We ran r2SCAN with half a core hole on an O atom (neighbours Ga at 1.80 Å (which has 4 O), Zn at 1.94 Å (4 O), Zn at 1.99 Å (5 O); 3.3 Å from the defect) at an O vacancy (charge 0; the missing O was bonded to 2 In, 1 Ga and 1 Zn; nearest metals Ga at 1.5 Å, Zn at 1.8 Å, In at 2.0 Å, In at 2.5 Å and Zn at 3.3 Å) in amorphous InGaZnO4 (cooled at 3 K/ps) (1 eV broadening, energy scale calibrated to ZnO's measured peak) (remark: not checked against measurements; a learned potential made the glass) and found that its O K-edge XAS peak cross-section (1st of 3 peaks) is 0.94 Mb, its O K-edge absorption cross section at the 2nd of 3 peaks is 1.20 Mb and its O K-edge XANES peak cross-section (peak 3 of 3) is 0.47 Mb.

When an O atom (neighbours In at 2.12 Å (which has 5 O), In at 2.13 Å (5 O), Ga at 2.20 Å (5 O), In at 2.38 Å (6 O); 2.22 Å from the defect) at an O vacancy (charge +2; the missing O was bonded to 4 In; nearest metals In at 2.2 Å, In at 2.3 Å, In at 2.3 Å, In at 2.5 Å and In at 3.6 Å) in amorphous InGaO_x (In/Ga = 2/1) (1 eV broadening, energies calibrated against the measured ZnO peak) is calculated with LAK with a full core hole on r2SCAN geometries (remark: not checked against measurements; a learned potential made the glass), the O K-edge XAS peak cross-section (1st of 4 peaks) is 0.86 Mb, the O K-edge absorption cross section at the 2nd of 4 peaks is 0.92 Mb, the O K-edge XANES peak cross-section (peak 3 of 4) is 0.74 Mb and the O K-edge NEXAFS peak height (absolute cross section, 4th of 4 peaks) is 0.36 Mb.

We ran r2SCAN with a full core hole on an O atom (neighbours Ga at 1.80 Å (which has 4 O), In at 2.07 Å (6 O), Zn at 2.09 Å (5 O)) in amorphous In-Ga-Zn oxide (In:Ga:Zn = 1:4:1) (defect-free, quenched sample 7, 1 eV broadening, energy scale calibrated to ZnO's measured peak) (remark: not checked against measurements; a learned potential made the glass) and found that its O K-edge XAS peak cross-section (1st of 4 peaks) is 0.93 Mb, its O K-edge absorption cross section at the 2nd of 4 peaks is 0.88 Mb, its O K-edge XANES peak cross-section (peak 3 of 4) is 0.57 Mb and its O K-edge NEXAFS peak height (absolute cross section, 4th of 4 peaks) is 0.45 Mb.

When an O atom (neighbours Ga at 1.83 Å (which has 4 O), Zn at 1.90 Å (3 O), Zn at 1.96 Å (4 O)) in amorphous Ga-Zn oxide (Ga:Zn = 1:1) (defect-free, quenched sample 5, 1 eV broadening, energy scale calibrated to ZnO's measured peak) is calculated with r2SCAN with a full core hole (remark: not checked against measurements; a learned potential made the glass), the O K-edge XAS peak cross-section (1st of 3 peaks) is 1.01 Mb, the O K-edge absorption cross section at the 2nd of 3 peaks is 0.97 Mb and the O K-edge XANES peak cross-section (peak 3 of 3) is 0.38 Mb.

We ran LAK with a full core hole on r2SCAN geometries on an O atom (of a hydroxyl; neighbours Ga at 1.98 Å (which has 4 O), Zn at 2.05 Å (4 O), In at 2.23 Å (6 O); H at 1.023 Å; 1.02 Å from the defect) at interstitial H (charge +1; as a hydroxyl; nearest metals Zn at 2.4 Å, Ga at 2.5 Å, In at 2.6 Å, In at 2.8 Å and In at 2.9 Å) in amorphous multicomponent oxide with In, Ga and Zn cations in a mole ratio of 4:1:1 (1 eV broadening, energies calibrated against the measured ZnO peak) (remark: not checked against measurements; a learned potential made the glass) and found that its O K-edge XAS peak cross-section (1st of 3 peaks) is 0.93 Mb, its O K-edge absorption cross section at the 2nd of 3 peaks is 1.06 Mb and its O K-edge XANES peak cross-section (peak 3 of 3) is 1.31 Mb.

We ran LAK with a full core hole on r2SCAN geometries on an O atom (neighbours Ga at 1.86 Å (which has 4 O), Ga at 1.86 Å (4 O), Ga at 1.90 Å (4 O)) in amorphous GaZnO_x (Ga/Zn = 5/1) (pristine structure from quench run 7, 1 eV line broadening, absolute energy scale set by the measured peak of ZnO) (remark: not checked against measurements; a learned potential made the glass) and found that its maximum cross section σ_max of the sole O K-edge absorption peak is 1.23 Mb.

When an O atom (neighbours Ga at 1.82 Å (which has 4 O), Ga at 1.88 Å (4 O), Zn at 1.96 Å (3 O); 2.97 Å from the defect) at an O vacancy (charge 0; the missing O was bonded to 1 In and 2 Zn; nearest metals Zn at 1.8 Å, In at 1.8 Å, Zn at 1.8 Å, In at 3.4 Å and In at 3.4 Å) in amorphous In-Ga-Zn oxide (In:Ga:Zn = 1:3:2) (1 eV broadening, energy scale calibrated to ZnO's measured peak) is calculated with LAK with a full core hole on r2SCAN geometries (remark: not checked against measurements; a learned potential made the glass), the O K-edge XAS peak cross-section (1st of 2 peaks) is 1.02 Mb and the O K-edge absorption cross section at the 2nd of 2 peaks is 0.96 Mb.

When an O atom (neighbours Ga at 1.79 Å (which has 4 O), Ga at 1.84 Å (4 O)) in amorphous Ga2O3 (defect-free, quenched sample 6, 1 eV broadening, energy scale calibrated to ZnO's measured peak) is calculated with LAK with a full core hole on r2SCAN geometries (remark: not checked against measurements; a learned potential made the glass), the O K-edge XAS peak cross-section (1st of 2 peaks) is 0.98 Mb and the O K-edge absorption cross section at the 2nd of 2 peaks is 0.53 Mb.